Calculated properties

Formula	System	Functional	Remark	Energy barrier measured from the isolated adsorbed reactants [eV]
the reaction CoCp2* + H* → Co(Cp)* + CpH* on Co(0001)	-	optB88-vdW//rev-vdW-DF2	the same calculation in rev-vdW-DF2 missed its lab check; the path may rise further; a lower path, on which other bonds change too, may exist; an H atom lies under the surface at this top, so a lower path may exist; only an estimate, as no saddle converged	1.57
reaction MoCp2Cl2* + Si* → MoCp2Cl* + SiCl* on Mo(110) precovered with 11.4 Si per nm²	1.75 nm² cell	optB88-vdW//rev-vdW-DF2	the same calculation in rev-vdW-DF2 missed its lab check on clean surfaces' barriers; the surface itself rearranges	0.73
the reaction Cu(hfac)(cod)* + H* → Cu(cod)* + Hhfac* on Al/Cu-terminated η2-CuAl(001) (axes b < c < a)	Hhfac: hexafluoroacetylacetone (enol), cod: 1,5-cyclooctadiene, hfac: hexafluoroacetylacetonate	RPBE//rev-vdW-DF2	an adsorbed state has a lower form, perhaps behind a barrier; a lower path, on which other bonds change too, may exist; the path's real top is probably higher; probably too high; only an estimate, as no saddle converged	1.32
reaction HCl* + O* → OH* + Cl* on Si-terminated ZrSi2(021) (axes c < a < b)	-	optB88-vdW//rev-vdW-DF2	the same calculation in rev-vdW-DF2 missed its lab check	0.03
reaction SiN(CH3)2* + H* → HN(CH3)2* + Si* on Sc/Si-terminated ScSi(010) (axes c < a < b)	-	RPBE//rev-vdW-DF2	a lower path, on which other bonds change too, may exist	1.91
reaction Ir(CH2CHCHCH2)(Cp)* + O* → Ir(CH2CHCHCH2)* + cyclo[CH(O)CHCHCHCH]* on Ir(100)	-	r2SCAN+rVV10//rev-vdW-DF2	the same calculation in rev-vdW-DF2 missed its lab check; the path may rise further; only an estimate, as no saddle converged	0.32
elementary step Rh(CH2CHCH2)2* + H* → Rh(CH2CHCH2)* + CH3CHCH2* on Rh(100)	-	RPBE//rev-vdW-DF2	the saddle is only one stage's, and another may be higher; DFT didn't follow the whole path	0.84
elementary step Al(N(CH3)2)3* + ZrCl4* → Al(N(CH3)2)3Cl* + ZrCl3* over the Al-terminated D023 ZrAl3(110) slab	-	RPBE//rev-vdW-DF2	-	1.40
reaction Hf(N(CH3)2)4* + H* → Hf(N(CH3)2)3* + HN(CH3)2* on Si-terminated HfSi(210) (axes b < c < a)	-	r2SCAN+rVV10//rev-vdW-DF2	the same calculation in rev-vdW-DF2 missed its lab check; the saddle is only one stage's, and another may be higher; DFT didn't follow the whole path	1.09
surface step AlH2* + NiCl2* → AlH2Cl* + NiCl* on the aluminum-terminated (100) face of NiAl	-	optB88-vdW//rev-vdW-DF2	the same calculation in rev-vdW-DF2 missed its lab check	0.46
the reaction AlI3* + NiCl2* → AlClI3* + NiCl* on Al-terminated Ni2Al3(10-11)	-	rev-vdW-DF2	this method missed its lab check; further bonds break past the saddle	1.08
reaction Ru(acac)2(CO)2* + O* → Ru(acac)(CO)2* + CH3C(O)2CHC(CH3)O* on Ru(10-15)	acac: acetylacetonate	optB88-vdW//rev-vdW-DF2	the same calculation in rev-vdW-DF2 missed its lab check; the barrier may be far too high, as the path may not begin at the reactant's lowest pose; DFT didn't follow the whole path	1.61
the reaction RuCl2(CO)3* + H* → RuCl(CO)3* + HCl* on Al/Ru-terminated RuAl(110)	-	rev-vdW-DF2	this method missed its lab check; the barrier may be too low, as DFT didn't follow the whole path; the saddle is mainly another motion than the bond's breaking	1.53
the reaction MoO(OH)* + H* → MoO* + H2O* on Si-terminated hexagonal MoSi2(10-11)	-	r2SCAN+rVV10//rev-vdW-DF2	the same calculation in rev-vdW-DF2 missed its lab check; the saddle is only one stage's, and another may be higher; the barrier may be far too high, as the path may not begin at the reactant's lowest pose; DFT didn't follow the whole path	2.13
surface step SiCl* + H* → HCl* + Si* over Co/Si-terminated CoSi2(110)	-	r2SCAN+rVV10//rev-vdW-DF2	the same calculation in rev-vdW-DF2 missed its lab check	2.19
reaction Hf(NH2)Cp2Cl* + H* → Hf(NH2)Cp2* + HCl* on Hf/N-terminated HfN(100)	-	RPBE//rev-vdW-DF2	the path may rise further; the barrier may be far too high, as the path may not begin at the reactant's lowest pose; only an estimate, as no saddle converged; a reactant or product has no intact minimum	2.85